Q: What does DFT (r2SCAN) give for orthorhombic Cr$_{2}$MnSi (Immm)?
A: The quadrupole coupling size (Mn) is 29.0 MHz, the highest NQR line (Mn) is 7.96 MHz, the field gradient Vzz (Si) is -1.65 ×10²¹ V/m² and the field gradient's asymmetry (Si) is 0.97.